## amorphous HfO₂ with 6.7 OH per 100 Å² of surface, HfCl4 adsorbed on a full inhibitor layer of (dimethylamino)trimethylsilane (bound by SiMe3(NMe2) + H* → SiC3H9* + C2H7N; 2.5 per nm²), less one molecule per cell,, at a gas pressure of 10 Pa, in a 1.19 nm² simulation cell
transition-state theory on HSE06-D3(BJ)//r2SCAN+rVV10 results
remark: not checked against measurements; one patch of a glass that a learned potential made; with estimated vibrations
lg θeq for molecular adsorption at 250 °C, with no reactions considered: 0.0

## bare Cu(111), bis(cyclopentadienyl)ruthenium adsorbed, 0.88 nm² cell, gas at 10 Pa
transition-state theory on r2SCAN+rVV10 results
lg θeq for molecular adsorption at 250 °C, with no reactions considered: -4.8

## amorphous SiO2 with 4.1 OH per nm², W(CO)6 adsorbed on a full inhibitor layer of (dimethylamino)trimethylsilane (bound by SiMe3(NMe2) + H* → SiC3H9* + C2H7N; 2.8 per nm²), 1.45 nm² cell, gas at 10 Pa
transition-state theory on optB88-vdW//r2SCAN+rVV10 results
remark: not checked against measurements; one patch of a glass that a learned potential made; the slab has a lower form; with estimated vibrations
lg θeq for molecular adsorption at 250 °C, with no reactions considered: -6.4

## amorphous Al₂O₃ with 7.2 OH per 100 Å² of surface, TiCl4 adsorbed, at a gas pressure of 10 Pa, in a 1.11 nm² simulation cell
transition-state theory on optB88-vdW//r2SCAN+rVV10 results
remark: not checked against measurements; one patch of a glass that a learned potential made; the slab has a lower form
lg θeq for molecular adsorption at 250 °C, with no reactions considered: -0.3